Computed values

compound & case & theory & remark & net energy change after the F impact: relaxed slab with the F plus whatever left it at rest, minus pristine slab plus free F [eV] \\
\hline
Cl/Si(100)-(2×1) (two Cl per dimer, one on each atom) & one impact of a neutral 25 eV F atom, incident along the normal, aimed at a point 0.1 Å from the highest Si atom, on a line that passes 0.75 Å from Cl 1.9 Å above the top and 0.10 Å from Si at the top, slab at 0 K & PBEsol on r2SCAN geometries & not checked against measurements; one trajectory, not a mean & 0.68 \\
bare monoclinic HfO2(-111) & one impact of a neutral 25 eV F atom, incident along the normal, on a line that passes 0.80 Å from O 1.2 Å below the top and 1.59 Å from Hf 1.2 Å below the top, slab at 0 K & r2SCAN+rVV10 on r2SCAN geometries & not checked against measurements; one trajectory, not a mean & -1.53 \\